First-principles data

Crystal & Space group & System & measured & Method & Remark & Average high-frequency dielectric constant & Long-wavelength index of refraction (isotropic average) \\
\hline
ordered TiPtGe₀.₅Si₀.₅ & R3m & -3% equibiaxial strain in (0001) & - & DFT (PBEsol) & doubtful & 18.53 & 4.304 \\
stannic sulfide & Fd-3m & - & SnS2 (P-3m1): electronic permittivity = 5.7 (along c, infrared reflectivity), refractive index = 2.16 (along c) & DFT-LDA & doubtful & 7.172 & 2.678 \\
ordered Na₀.₅Li₁.₅SrSe₂ & Cm & - & - & r2SCAN meta-GGA & - & 4.255 & 2.063 \\
InAl2GaSb4 & I-4 & - & - & DFT (PBEsol) & doubtful & 14.76 & 3.842 \\